r²SCAN+rVV10 predicts that Cd4ZnS5 in R3m has a theoretical band gap of 1.58 eV.